Computed values

HfTaCd in #129 was studied in DFT-r2SCAN, where its resistivity times mean free path, ρλ (along c) equals 37.92 10⁻¹⁶ Ω m². MgY2GeO6 in #148 was studied in G0W0+BSE, where its refractive index at 589 nm with excitons equals 2.014. CuAgZnSiSTe3 in #1 was studied in DFT-PBEsol, where its transverse speed of sound in a polycrystal equals 1.978 km/s and its elastic Debye temperature equals 225.9 K. ScIr3Al2 in #123 was studied in rSCAN, where its density of states within about 0.2 eV of the Fermi level equals 0.271 states/eV per atom. Within DFT-HSE06, AlInGaBSb3As in #6 is found to have a theoretical band gap of 0.00 eV. KB3S5 in #1 (uniaxial strain ∥ [010]: -1.2%) was studied in DFT-r2SCAN, where its volume equals 20.8 Å³ per atom. Within DFT (LDA), Pt4AlGa3Ge4 in #215 is found to have a density of states within about 0.4 eV of the Fermi level of 0.313 states/eV per atom. Within DFT-r2SCAN, W3Te4 in #176 is found to have a lattice constant a of 10.58 Å, a lattice constant c of 3.535 Å, a density of 10.29 g/cm³, a mean distance to the nearest neighbour of 2.735 Å, a shortest distance from Te to its first shell of neighbours of 2.732 Å and a longest distance from Te to its first shell of neighbours of 3.077 Å. Within DFT-PBEsol, Hg4CdS5 in #119 is found to have a volume of 25.4 Å³ per atom. Within PET-OMAD-S (machine-learned potential), LiAgTe in #187 is found to have a volume of 24.9 Å³ per atom. Ir5Rh3 in #123 was studied in HISS, where its volume equals 13.6 Å³ per atom. Within DFT-r2SCAN, Ti2Ru3Al in #123 (+2.4% equibiaxial strain in (001)) (remark: without LO-TO splitting) is found to have a highest zone-center phonon of 373 cm⁻¹. Ti2V2Ru in #166 was studied in RPA@r2SCAN, where its formation energy equals -0.18 eV per atom. NaBaAs in #129 was studied in vdW-DF3-opt2, where its hole mass (harmonic mean over directions) equals 0.308 m_e. Within MACE-MPA-0 (machine-learned potential), V5Ni in #2 is found to have a volume of 13.0 Å³ per atom. Within DFT (LDA), CuAl2-type CuIn2 is found to have a theoretical band gap of 0.00 eV. Within r2SCAN+D3(BJ), Ge2STe3 in #8 is found to have a volume of 33.7 Å³ per atom. Within DFT-PBEsol, BaSrZn2Sn2 in #164 is found to have an elastic constant C33 of 43.00 GPa, an elastic constant C44 of 29.87 GPa, a Drude plasma energy (mean over directions) of 1.584 eV, a Drude plasma energy (in the basal plane) of 1.850 eV, a resistivity times mean free path, ρλ (mean over directions) of 77.89 10⁻¹⁶ Ω m² and a resistivity times mean free path, ρλ (in the basal plane) of 59.26 10⁻¹⁶ Ω m². RuSn in P213 was studied in DFT-HSE06, where its formation energy equals -0.20 eV per atom. Within MS1, WC-type MoP (+1.2% shear deformation between [11-20] and [0001]) is found to have a density of states within about 0.2 eV of the Fermi level of 0.370 states/eV per atom, a mean Fermi velocity of 6.460 10⁵ m/s, an energy relative to the unstrained cell of 1.161 meV/atom and a shear stress of 2.169 GPa. CoNiB2 in Amm2 (at 4 GPa) was studied in DFT (LDA), where its theoretical band gap equals 0.00 eV. In4AsBi3 in #215 (constrained to the Ga4AsBi3 lattice) was studied in DFT-r2SCAN (remark: without LO-TO splitting), where its highest zone-center phonon equals 249 cm⁻¹. Within DFT-r2SCAN, KCuO in #63 is found to have a density of 3.090 g/cm³, a mean distance to the nearest neighbour of 2.108 Å, a lattice constant a of 5.218 Å, a lattice constant b of 10.01 Å, a lattice constant c of 4.881 Å and a mean distance from the O site to its 2 nearest neighbours of 1.818 Å. In the lab, KCuO (KAgO type, I-4m2) shows a density of 3.32 g/cm³ (X-ray density). InGaAlSbP4 in #6 was studied in DFT-HSE06, where its volume equals 23.2 Å³ per atom. Within DFT-r2SCAN, Cu3SbS4 in #215 (uniaxially strained by +2.4% along [111], zero transverse strain) is found to have a theoretical band gap of 0.00 eV. Experimentally, unstrained Cu3SbS4 (famatinite, I-42m) has a band gap of 0.74 eV (298 K). Within PET-OMat-S+D3(BJ) (machine-learned potential), InVO4 in #63 (uniaxial strain ∥ [100]: +1.6%) is found to have an energy relative to the unstrained cell of 1.567 meV/atom and a uniaxial stress, positive in tension of 2.158 GPa. Within BLYP, LiCu2SbS4 in #121 is found to have a volume of 22.5 Å³ per atom. KYIn2I3Cl3 in #1 was studied in DFT-PBEsol (remark: doubtful), where its hole mass (harmonic mean over directions) equals 0.780 m_e. Zn4Se3Te in #8 was studied in PET-MAD-S 1.6 (machine-learned potential), where its bulk modulus equals 56 GPa. Within HISS, Cs2MgI2Cl2 in #139 is found to have a theoretical band gap of 5.06 eV. Within DFT-PBEsol, K2CdPbO4 in #10 (remark: doubtful) is found to have a mean electronic relative permittivity of 4.537 and a long-wavelength refractive index (mean over directions) of 2.130. Mn3Pb in #225 (constrained to the Mn3Ge lattice) was studied in MACE-MPA-0 (machine-learned potential) (remark: without LO-TO splitting), where its highest zone-center phonon equals 301 cm⁻¹.